Calculated properties

formula  space group  system  method  remark  result
CuAl2-type FeGe<sub>2</sub>  -  -  r2SCAN  -  bulk modulus B<sub>0</sub> 117 GPa
trigonal YInN<sub>2</sub>  P3m1  neutral indium vacancy (V<sub>In</sub>)  r2SCAN  -  change in net magnetic moment per vacancy 0.00 μ_B
trigonal Hf<sub>19</sub>C<sub>11</sub>P<sub>5</sub>S<sub>4</sub>  P3m1  -  r2SCAN  -  density 10.76 g cm⁻³; energy above the lowest-energy combination of other phases 52 meV/atom; crystal binding energy relative to isolated atoms 7.25 eV/atom; electronic density of states at the Fermi level N(E<sub>F</sub>) 0.38 per eV per atom
triclinic PrNiF<sub>6</sub>  P-1  -  r2SCAN+U  4f moments left out  maximum local magnetic moment 0.92 μ_B; magnetization 0.00 T; energy advantage of parallel spin alignment over the best alternative arrangement -1 meV per magnetic atom
rhombohedral Ra<sub>2</sub>P  R-3m  -  r2SCAN+D4  -  modulus of rigidity 5 GPa; Young's modulus 13 GPa
hexagonal EuCoP  P6<sub>3</sub>/mmc  -  r2SCAN  -  modulus of rigidity 45 GPa; Young's modulus 115 GPa
rhombohedral Mg<sub>9</sub>Zn<sub>2</sub>O<sub>10</sub>(OH)F  R-3m  -  r2SCAN+rVV10, averaged at 300 K  -  average hole effective mass 2.99 m_0
tetragonal Ba<sub>3</sub>TiO<sub>5</sub>  P4/ncc  -  r2SCAN+U  -  calculated energy gap 3.4 eV
Pt2Ge  I4/mmm  (001) surface  r2SCAN  -  E<sub>vac</sub> − E<sub>F</sub> 5.1 eV
trigonal ZrGa<sub>2</sub>Al(0001) surface  P-3m1  slab: large  RPBE  -  RPBE-calculated hydrogen adsorption energy ΔE_H* 0.30 eV; adsorption energy of CO calculated with the RPBE functional -0.99 eV; H adsorption energy minus CO adsorption energy (RPBE) 1.29 eV
WGe2  Pnma  -  r2SCAN  -  calculated energy gap 0.0 eV
orthorhombic Ta<sub>3</sub>Ru<sub>5</sub>  Pbam  -  r2SCAN  -  formation energy per atom -0.4 eV/atom
orthorhombic MgTiPt<sub>2</sub>  Pmmn  -  RPBE  -  RPBE-calculated hydrogen adsorption energy ΔE_H* -0.20 eV
orthorhombic HgSnBi<sub>2</sub>  Pmmn  -  HSE06  -  calculated energy gap 0.0 eV
rhombohedral TaNb<sub>3</sub>O<sub>6</sub>  R-3  -  r2SCAN  -  bulk modulus B<sub>0</sub> 157 GPa
tetragonal Li<sub>2</sub>NdAlO<sub>4</sub>  I-42m  -  HSE06  4f moments left out  magnetic moment 0.0 Bohr magnetons per atom